Calculated properties

- CuAl0.75Ga0.25S2 (I-42d), random alloy: HSE06 calculated electronic band gap Eg with SOC included 2.79 eV, calculated band-gap bowing 0.56 eV
- hexagonal URhIn(10-10) (P-62m), outermost layer U, subsurface Rh: r²SCAN vacuum work function 3.26 eV
- hexagonal Ba3Te2O9 (P63/mmc), nitrogen incorporated on the oxygen sublattice, 6h position, fractional coordinates 0.86, 0.71, 0.25, optimal growth conditions for forming this defect: r2SCAN with HSE06 band edges E_form at the VBM (q = +1) 3.49 eV, E_form at the VBM (q = 0) 4.27 eV, E_form at the VBM (q = -1) 6.57 eV
- alpha-silver antimony disulfide (C2/c), europium incorporated on the silver sublattice, 4e position (0, 0.49, 0.25), grown under conditions most conducive to this defect: r2SCAN with HSE06 band edges (remark: further charges may be stable) formation energy (EF = Eg/2) 0.81 eV
- orthorhombic Ca5Sn2As6 (Pbam), carbon incorporated on the arsenic sublattice, 4g site at (0.13, 0.8, 0), under growth conditions most favorable to the defect: r2SCAN+rVV10 with HSE06 band edges formation energy (EF = Eg/2) 2.71 eV
- triclinic copper(II) monofluorophosphate(010) (P-1), outermost layer a half-occupied layer of O, subsurface CuO, F, P, O, a half-occupied layer of O and F: r²SCAN position of filled surface states above the valence band edge 0.10 eV, isotropic part of the surface stress tensor (positive for tension) 0.6 N/m
- zinc-blende indium monophosphide (F-43m), defect pair of cadmium incorporated on the indium sublattice and silicon incorporated on the indium sublattice: HSE06 binding energy Eb (positive = bound) for (Cd_In–Si_In)^0 formed from Cd_In^- + Si_In^+ 0.33 eV
- trirutile iron(III) tellurate(001), outermost layer FeO2, subsurface TeO2, from the bulk band edges: r2SCAN+U electron affinity χ 4.11 eV
- monoclinic YAgW2O8(110) (C2/m), outermost layer O, subsurface O and YAgO2, from the bulk band edges: HSE06 valence band maximum below the vacuum level 7.45 eV
- monoclinic Cd3Te2Se (Cc), erbium incorporated on the cadmium sublattice, Wyckoff position 4a at (0, 0.08, 0), chemical potentials most favourable to the defect: r2SCAN+rVV10 with HSE06 band edges E_form at the VBM (q = +1) 0.29 eV, E_form at the VBM (q = 0) 1.75 eV
- kyanite (Al2SiO5) (P-1), silicon self-interstitial, at the defect's most favorable μ limit: r2SCAN with HSE06 band edges E_form at the VBM (q = -2) 21.26 eV
- MgSi0.75Ge0.25P2 (I-42d), random alloy: r²SCAN volume 21.1 Å³ per atom
- tetragonal La10Se19 (P42/n), bromine incorporated on the selenium sublattice, Wyckoff position 2a at (0.25, 0.25, 0.25), chemical potentials most favourable to the defect: r2SCAN+rVV10 with HSE06 band edges formation energy (EF = Eg/2) 0.14 eV
- triclinic Mn3O5 (P-1): r2SCAN+U calculated energy gap Eg in the insulating spin channel 3.73 eV
- LaMgFe2Al7 (Pbam), (110) surface, ending in Fe over Al: r²SCAN vacuum work function 4.13 eV
- scheelite-type lutetium vanadate, vanadium on the lutetium site: r2SCAN with HSE06 band edges (remark: further charges may be stable) ZPL position for electron capture by a center of charge +1 2.15 eV, Franck-Condon shift dFC for capture of an electron by a center of charge +1 0.69 eV, mean phonon energy ħω for electron capture at q = +1 66 meV, lower bound on the electron–phonon coupling strength (Huang–Rhys S) for electron capture at defect charge +1 10.5, classical electron capture barrier ΔEb (initial charge +1) 0.78 eV, luminescence band maximum for radiative capture of an electron by the defect with charge +1 1.46 eV